Relaxed structures from a DFT study of Nb on Zr's site next to Sc on Zr's site in ZrO2 (P21/c)

They can include metastable forms and reference structures, such as a clean host or a free molecule. Learned potentials proposed many of the starting structures, and made any amorphous part.

A periodic cell (NbO96ScZr46), relaxed in r2SCAN:
144
Lattice="-4.2817 -10.4501 -5.2588 4.2817 -10.4501 5.2588 -11.1779 5.2251 5.2588" pbc="T T T"
Zr -3.374 -10.224 -3.721
O -4.958 -9.118 -2.745
O -4.495 -11.804 -2.531
O -4.482 -6.573 -2.505
O -2.674 -14.806 -1.819
O -7.761 -9.59 -1.835
O -2.633 -9.579 -1.811
O -2.641 -4.349 -1.805
Zr -6.061 -10.656 -1.515
Zr -6.049 -5.448 -1.523
Zr -3.819 -13.27 -1.102
Zr -8.956 -8.087 -1.128
Zr -3.817 -8.055 -1.099
O -2.093 -17.415 -0.822
O -7.238 -12.187 -0.821
O -2.093 -12.184 -0.816
O -7.233 -6.967 -0.82
O -2.089 -6.964 -0.813
O -12.417 -6.946 -0.801
O -0.223 -19.655 -0.117
O -5.388 -14.408 -0.138
O -0.251 -14.409 -0.119
O -10.544 -9.181 -0.114
O -5.389 -9.186 -0.114
O -0.239 -9.177 -0.119
O -10.542 -3.954 -0.12
O -5.333 -3.959 -0.101
O -0.263 -3.94 -0.112
O -4.911 -11.715 0.115
O -10.068 -6.495 0.112
O -4.913 -6.497 0.126
O -3.07 -13.93 0.815
O -8.211 -8.726 0.802
O -3.063 -8.708 0.822
O -13.369 -3.487 0.818
O -8.202 -3.497 0.809
O -2.969 -3.462 0.844
Zr -1.37 -18.088 1.099
Zr -6.49 -12.842 1.1
Zr -1.34 -12.84 1.106
Zr -11.637 -7.616 1.098
Zr -6.493 -7.618 1.103
Zr -1.33 -7.617 1.105
Zr -11.642 -2.389 1.104
Zr -6.469 -2.371 1.106
Nb -1.37 -2.348 1.124
Zr -4.251 -15.457 1.524
Zr 0.889 -15.463 1.527
Zr -9.408 -10.228 1.526
Zr -4.244 -10.23 1.537
Zr 0.9 -10.228 1.524
Zr -9.399 -5.002 1.518
Zr -4.248 -5.012 1.54
Zr 0.887 -4.995 1.514
Sc -4.274 0.222 1.529
O -2.519 -16.546 1.815
O -7.679 -11.331 1.815
O -2.514 -11.32 1.819
O -12.836 -6.106 1.821
O -7.678 -6.11 1.82
O -2.525 -6.095 1.811
O -2.475 -0.969 1.773
O -7.684 -0.877 1.813
O -0.722 -3.796 2.445
O -5.821 -14.333 2.505
O -0.68 -14.325 2.517
O -10.989 -9.106 2.514
O -5.827 -9.101 2.515
O -0.665 -9.104 2.512
O -10.98 -3.883 2.509
O -5.826 -3.887 2.509
O -5.842 1.345 2.526
O -5.34 -17.021 2.746
O -10.514 -11.792 2.747
O -5.349 -11.794 2.745
O -0.182 -11.796 2.747
O -10.503 -6.571 2.744
O -5.339 -6.559 2.747
O -0.21 -6.548 2.748
O -5.359 -1.359 2.749
O -10.509 -1.344 2.745
O -8.649 -14.792 3.444
O -3.49 -14.798 3.444
O -8.652 -9.569 3.438
O 1.655 -9.591 3.444
O -8.653 -4.348 3.441
O -3.503 -4.347 3.439
O -8.66 0.875 3.445
O -3.503 -9.576 3.453
Zr -6.921 -15.902 3.731
Zr -12.094 -10.673 3.731
Zr -6.924 -10.671 3.731
Zr -1.787 -5.458 3.74
Zr -12.071 -5.445 3.732
Zr -6.926 -5.442 3.736
Zr -12.09 -0.213 3.733
Zr -6.906 -0.215 3.719
Zr -1.759 -10.665 3.755
Zr -9.843 -13.279 4.157
Zr -4.679 -13.284 4.158
Zr 0.459 -13.264 4.157
Zr -9.845 -8.061 4.157
Zr -4.688 -8.059 4.162
Zr 0.457 -8.075 4.18
Zr -9.835 -2.827 4.151
Zr -4.695 -2.825 4.15
Zr -9.843 2.376 4.159
O -8.118 -12.18 4.448
O -2.958 -12.183 4.446
O -2.965 -6.952 4.447
O -8.112 -1.734 4.444
O 2.231 -12.223 4.497
O -8.119 -6.957 4.453
O -6.27 -9.183 5.143
O -1.139 -9.166 5.132
O -6.264 -3.954 5.142
O -10.949 -11.724 5.374
O -5.785 -11.719 5.375
O -0.625 -11.73 5.363
O -10.942 -6.492 5.374
O -5.793 -6.494 5.386
O -0.632 -6.495 5.381
O -10.94 -1.26 5.372
O -5.782 -1.267 5.377
O -11.006 3.911 5.441
O -9.097 -8.72 6.073
O -3.944 -8.709 6.077
O 1.223 -8.73 6.056
O -9.087 -3.492 6.073
O -3.932 -3.492 6.071
O -9.089 1.732 6.07
Zr -7.367 -7.622 6.366
Zr -2.19 -7.643 6.374
Zr -7.365 -2.386 6.359
Zr -5.125 -10.23 6.785
Zr -5.114 -5.005 6.791
O -8.556 -11.325 7.076
O -8.56 -6.12 7.096
O -3.394 -6.11 7.081
O -8.56 -0.867 7.067
O -6.706 -9.107 7.773
O -6.703 -3.883 7.774
O -6.226 -6.566 8.034
Zr -7.8 -5.438 8.993

A periodic cell (NbO96ScZr46, charge -1, net moment 1 μB), relaxed in r2SCAN:
144
Lattice="-4.2817 -10.4501 -5.2588 4.2817 -10.4501 5.2588 -11.1779 5.2251 5.2588" pbc="T T T"
Zr -3.387 -10.229 -3.735
O -4.956 -9.108 -2.751
O -4.476 -11.8 -2.515
O -4.488 -6.57 -2.512
O -2.635 -14.797 -1.82
O -7.777 -9.573 -1.813
O -2.636 -9.587 -1.813
O -2.693 -4.326 -1.806
Zr -6.044 -10.666 -1.525
Zr -6.05 -5.438 -1.528
Zr -3.812 -13.284 -1.103
Zr -8.967 -8.057 -1.103
Zr -3.787 -8.042 -1.098
O -2.097 -17.402 -0.811
O -7.239 -12.182 -0.81
O -2.085 -12.191 -0.81
O -12.405 -6.959 -0.812
O -7.242 -6.961 -0.814
O -2.09 -6.966 -0.805
O -0.244 -19.631 -0.12
O -5.392 -14.405 -0.115
O -0.24 -14.405 -0.114
O -10.543 -9.182 -0.117
O -5.388 -9.179 -0.113
O -0.242 -9.186 -0.12
O -10.548 -3.959 -0.113
O -5.379 -3.943 -0.121
O -0.244 -3.942 -0.103
O -4.907 -11.718 0.12
O -10.068 -6.496 0.118
O -4.921 -6.485 0.119
O -3.061 -13.942 0.818
O -8.216 -8.715 0.817
O -3.062 -8.717 0.822
O -13.379 -3.487 0.82
O -8.214 -3.492 0.814
O -3.098 -3.464 0.79
Zr -1.335 -18.065 1.104
Zr -1.32 -12.851 1.113
Zr -6.488 -12.84 1.104
Zr -11.65 -7.617 1.098
Zr -6.487 -7.62 1.102
Zr -1.331 -7.598 1.08
Zr -11.654 -2.366 1.128
Zr -6.483 -2.385 1.097
Zr -1.337 -2.403 1.088
Zr -4.254 -15.454 1.529
Zr 0.916 -15.451 1.54
Zr -9.409 -10.23 1.528
Zr -4.238 -10.229 1.533
Zr 0.901 -10.225 1.522
Zr -9.41 -4.997 1.531
Zr -4.256 -5.007 1.525
Zr 0.883 -5.007 1.505
Zr -4.244 0.216 1.524
O -2.529 -16.552 1.818
O -7.679 -11.328 1.816
O -2.506 -11.339 1.823
O -12.837 -6.105 1.814
O -7.678 -6.1 1.811
O -2.526 -6.089 1.817
O -7.673 -0.872 1.815
O -2.52 -0.878 1.821
O -5.831 -14.331 2.514
O -0.69 -14.329 2.527
O -10.981 -9.104 2.513
O -5.82 -9.111 2.514
O -0.672 -9.108 2.51
O -10.994 -3.881 2.515
O -5.832 -3.881 2.51
O -0.689 -3.879 2.513
O -5.822 1.344 2.511
O -5.353 -17.021 2.75
O -10.503 -11.79 2.749
O -5.349 -11.797 2.747
O -0.137 -11.801 2.749
O -10.506 -6.569 2.745
O -5.35 -6.572 2.746
O -10.487 -1.345 2.731
O -5.345 -1.344 2.749
O -0.203 -6.563 2.751
O -8.654 -14.795 3.445
O -3.507 -14.803 3.448
O -8.652 -9.574 3.442
O -3.486 -9.585 3.448
O 1.662 -9.546 3.43
O -8.66 -4.343 3.441
O -3.497 -4.338 3.435
O -8.646 0.879 3.446
Zr -6.932 -15.899 3.739
Zr -12.085 -10.669 3.732
Zr -6.925 -10.674 3.735
Zr -1.74 -10.703 3.735
Zr -12.079 -5.446 3.734
Zr -6.934 -5.442 3.73
Zr -1.773 -5.444 3.733
Sc -12.098 -0.206 3.72
Zr -6.926 -0.221 3.73
Zr -9.864 -2.803 4.149
Zr -9.845 -13.28 4.16
Zr -4.694 -13.285 4.164
Nb 0.478 -13.318 4.168
Zr -9.84 -8.057 4.157
Zr -4.68 -8.072 4.158
Zr 0.458 -8.057 4.151
Zr -4.688 -2.831 4.156
Zr -9.866 2.372 4.154
O -8.116 -12.185 4.447
O 2.127 -12.148 4.445
O -8.112 -6.962 4.438
O -2.962 -6.961 4.444
O -8.107 -1.738 4.439
O -2.967 -12.186 4.451
O -6.265 -9.185 5.14
O -1.107 -9.188 5.139
O -6.261 -3.957 5.14
O -10.946 -11.72 5.376
O -5.79 -11.719 5.372
O -0.622 -11.723 5.381
O -10.937 -6.495 5.373
O -5.784 -6.494 5.377
O -0.637 -6.493 5.38
O -10.914 -1.284 5.393
O -5.782 -1.268 5.378
O -10.964 3.958 5.37
O -9.084 -8.707 6.067
O -3.938 -8.715 6.075
O 1.219 -8.715 6.069
O -9.084 -3.488 6.066
O -3.933 -3.491 6.072
O -9.084 1.728 6.069
Zr -7.355 -7.619 6.368
Zr -2.214 -7.623 6.363
Zr -7.37 -2.391 6.36
Zr -5.146 -10.239 6.804
Zr -5.129 -5.006 6.788
O -8.562 -11.319 7.071
O -8.539 -6.092 7.068
O -3.396 -6.101 7.075
O -8.548 -0.871 7.072
O -6.689 -9.086 7.767
O -6.699 -3.875 7.771
O -6.22 -6.559 8.011
Zr -7.813 -5.448 8.988

A periodic cell (NbO96ScZr46, charge -2, net moment 2 μB), relaxed in r2SCAN:
144
Lattice="-4.2817 -10.4501 -5.2588 4.2817 -10.4501 5.2588 -11.1779 5.2251 5.2588" pbc="T T T"
Zr -3.38 -10.232 -3.734
O -4.951 -9.113 -2.74
O -4.466 -11.789 -2.531
O -4.475 -6.574 -2.507
O -2.635 -14.812 -1.814
O -7.783 -9.575 -1.815
O -2.613 -9.579 -1.83
O -2.638 -4.341 -1.81
Zr -6.042 -10.669 -1.515
Zr -6.048 -5.456 -1.521
Zr -3.825 -13.272 -1.099
Zr -8.96 -8.067 -1.1
Zr -3.805 -8.086 -1.073
O -2.091 -17.418 -0.809
O -7.262 -12.164 -0.805
O -2.072 -12.207 -0.837
O -12.39 -6.964 -0.821
O -7.243 -6.966 -0.811
O -2.083 -6.959 -0.832
O -0.234 -19.636 -0.117
O -5.401 -14.414 -0.12
O -0.236 -14.421 -0.113
O -10.554 -9.181 -0.116
O -5.431 -9.17 -0.107
O -0.236 -9.186 -0.123
O -10.545 -3.955 -0.118
O -5.395 -3.962 -0.117
O -0.241 -3.955 -0.115
O -4.904 -11.758 0.071
O -10.066 -6.491 0.115
O -4.91 -6.492 0.119
O -3.07 -13.954 0.809
O -8.234 -8.711 0.826
O -3.056 -8.677 0.801
O -13.37 -3.486 0.818
O -8.217 -3.49 0.823
O -3.065 -3.481 0.814
Zr -1.337 -18.072 1.108
Zr -6.464 -12.81 1.102
Zr -1.364 -12.8 1.128
Zr -11.64 -7.619 1.1
Zr -6.465 -7.641 1.114
Zr -1.36 -7.633 1.105
Zr -11.641 -2.389 1.101
Zr -6.486 -2.368 1.078
Zr -1.343 -2.388 1.099
Zr -4.253 -15.454 1.523
Zr 0.889 -15.446 1.536
Zr -9.409 -10.23 1.539
Zr 0.874 -10.237 1.543
Zr -9.396 -5.004 1.524
Zr -4.252 -4.996 1.522
Zr 0.891 -5.01 1.532
Zr -4.264 0.212 1.508
Nb -4.289 -10.222 1.57
O -2.523 -16.562 1.819
O -7.703 -11.335 1.83
O -2.548 -11.337 1.785
O -12.822 -6.098 1.802
O -7.671 -6.101 1.814
O -2.514 -6.073 1.81
O -7.685 -0.872 1.824
O -2.518 -0.876 1.819
O -5.824 -14.34 2.503
O -0.69 -14.328 2.52
O -10.994 -9.104 2.514
O -0.658 -9.086 2.509
O -10.977 -3.881 2.511
O -5.828 -3.876 2.511
O -0.677 -3.869 2.513
O -5.835 1.336 2.519
O -5.935 -9.097 2.564
O -5.348 -17.033 2.746
O -0.175 -11.792 2.732
O -10.5 -6.574 2.743
O -5.336 -6.563 2.741
O -10.506 -1.342 2.747
O -10.516 -11.799 2.754
O -5.364 -11.816 2.752
O -0.196 -6.558 2.757
O -5.356 -1.338 2.754
O -8.652 -14.804 3.448
O -3.503 -14.816 3.447
O -3.538 -9.555 3.42
O 1.665 -9.57 3.445
O -8.655 -4.354 3.45
O -3.501 -4.338 3.444
O -8.683 -9.594 3.467
O -8.658 0.875 3.45
Zr -6.912 -15.891 3.726
Zr -12.091 -10.674 3.744
Zr -6.916 -10.665 3.729
Sc -1.811 -10.653 3.68
Zr -12.076 -5.453 3.733
Zr -6.921 -5.449 3.726
Zr -1.773 -5.446 3.735
Zr -12.09 -0.215 3.734
Zr -6.926 -0.222 3.736
Zr 0.434 -13.248 4.149
Zr -4.684 -8.079 4.137
Zr -9.838 -13.28 4.158
Zr -4.658 -13.269 4.155
Zr -9.852 -8.064 4.165
Zr 0.441 -8.079 4.157
Zr -9.848 -2.834 4.161
Zr -4.689 -2.83 4.158
Zr -9.842 2.395 4.158
O -8.117 -12.195 4.45
O 2.2 -12.187 4.436
O -8.113 -6.969 4.439
O -2.957 -6.954 4.445
O -8.116 -1.74 4.444
O -2.96 -12.194 4.454
O -6.265 -3.95 5.139
O -6.273 -9.183 5.166
O -1.104 -9.174 5.157
O -10.938 -11.726 5.384
O -5.788 -11.715 5.381
O -0.602 -11.742 5.399
O -10.935 -6.49 5.368
O -5.792 -6.48 5.376
O -0.625 -6.495 5.379
O -10.935 -1.265 5.374
O -5.795 -1.266 5.383
O -10.933 3.957 5.368
O -9.096 -8.702 6.086
O -3.94 -8.711 6.076
O 1.231 -8.73 6.073
O -9.093 -3.488 6.076
O -3.93 -3.484 6.073
O -9.093 1.74 6.077
Zr -7.36 -7.611 6.359
Zr -2.197 -7.636 6.35
Zr -7.37 -2.397 6.365
Zr -5.128 -10.225 6.786
Zr -5.109 -5.001 6.778
O -8.546 -11.313 7.066
O -8.542 -6.09 7.068
O -3.389 -6.101 7.07
O -8.551 -0.874 7.069
O -6.701 -9.099 7.779
O -6.692 -3.882 7.769
O -6.214 -6.57 8.003
Zr -7.796 -5.445 8.984
